First-principles data

- Ga₂Al₂PSb₃ (Amm2): DFT-PBEsol lowest zone-center optical phonon frequency (negative if imaginary) 40.72 cm⁻¹, directionally averaged lattice thermal conductivity κ_L at 300 K 15.39 W m-1 K-1, Tr(κ_L)/3 at 300 K with zero isotopic mass variance 15.68 W m-1 K-1
- LiAgF2 (P63/mmc): r2SCAN+D4 lowest zone-center optical phonon frequency (negative if imaginary) 44.12 cm⁻¹, relative permittivity ε_r (electronic contribution, averaged over directions) 3.171, long-wavelength index of refraction (isotropic average) 1.781, birefringence n_∥ − n_⊥ relative to the optic axis -0.096
- MoPAs (C2/m): DFT-HSE06 DOS near E_F (about ±0.2 eV) 0.117 states/eV per atom
- SnGe₃S₄ (P3m1): r2SCAN+rVV10 (remark: doubtful: it relaxed to a cell whose proportions differ from the given one's by over 8%) lowest zone-center optical phonon frequency (negative if imaginary) 71.16 cm⁻¹
- Sc₂InGaN₄ (Cmmm), under biaxial strain of +2.4% in the (100) plane: DFT-r2SCAN cell length a 6.273 Å, lattice parameter b 9.304 Å, cell length c 3.225 Å, calculated density 5.830 g/cm³, average distance from each atom to its closest neighbor 2.221 Å, shortest Sc–X distance (X in the first shell) 2.249 Å
- SbAsOS2 (Cmc21): r2SCAN+D3(BJ) (remark: doubtful) relative permittivity ε_r (electronic contribution, averaged over directions) 9.855, long-wavelength index of refraction (isotropic average) 3.139
- Cd₂MgZn₃Te₆ (P1): DFT (LDA) average electron effective mass 0.08 mₑ
- AgAuAlAsS₄ (P1): DFT-PBEsol mean interatomic distance between gold and its 4 nearest neighbouring atoms 2.626 Å
- Ba₂Zn₄AlGaCd₂ (Amm2): DFT-HSE06 formation energy -0.24 eV/atom
- HfSn₃SSe₇ (P3m1), (0001) in-plane biaxial strain of +2.4%, no out-of-plane cell relaxation: DFT (LDA) strain energy 11.54 meV per atom, average in-plane stress (tensile positive) 3.206 GPa
- Ti₂Pt₂GeSi (R3m): DFT-r2SCAN average electron effective mass 0.57 mₑ
- CaSb₂S₃O (Cm): DFT-PBEsol (remark: without LO-TO splitting) highest optical phonon frequency at Γ 513 cm⁻¹
- Ba₂CaScSb₂ (P4̄m2): HISS compression modulus 24 GPa
- Co₆ZnGaSn₄ (P6/mmm), using the Co₆ZnGaGe₄ cell parameters: PBEsol+DMFT largest lasting magnetic moment of any d shell in the paramagnetic regime 0.289 μ_B, largest unscreened (instantaneous) d-shell local moment 1.318 μ_B, quasiparticle mass renormalization 1.560
- MgHg₂Te₃ (Imm2), pressure: 2 GPa: DFT-HSE06 first-shell Hg bond distance (max.) 2.806 Å, ΔV/V_0 -4.489 %
- Mg₂Zr₃In₃ (C222): DFT-r2SCAN formation energy -0.15 eV/atom
- Cs₂LiInF₆ (P3̄m1), +0.75% shear deformation between [112̄0] and [0001]: DFT-PBEsol strain energy 0.012 meV per atom, shear stress 0.028 GPa
- SnHfO₃ (R3m), (0001) in-plane biaxial strain of -4.5%, no out-of-plane cell relaxation: DFT-PBEsol strain energy 75.30 meV per atom, average in-plane stress (tensile positive) -20.48 GPa
- Ba₂Au (Amm2): PET-OMat-S (machine-learned potential) G_H 8.87 GPa, polycrystalline Young's modulus (Hill) 22.82 GPa, Hill-averaged Poisson ratio 0.287, isotropic aggregate V_P 2.279 km s⁻¹, v_t (polycrystal) 1.246 km s⁻¹, elastic-constant Debye temperature T_D 115.7 K
- Sn₂Ge₃C (P3m1): MS0 calculated band-gap energy 0.00 eV
- CsBiSTe (R3m): DFT-r2SCAN lowest zone-center optical phonon frequency (negative if imaginary) 38.05 cm⁻¹
- NbZr₂ (P6/mmm): r2SCAN+D3(BJ)-ATM DOS near E_F (about ±0.2 eV) 1.194 states/eV per atom, average v_F 3.401 10⁵ m/s
- Ir₃Ga₂B (Pmm2): HISS+SOC volume 12.9 Å3/atom
- Ru2CuAl (P4mm), on the lattice of Ag2CuAl: HISS DOS near E_F (about ±0.2 eV) 0.354 states/eV per atom, average v_F 3.099 10⁵ m/s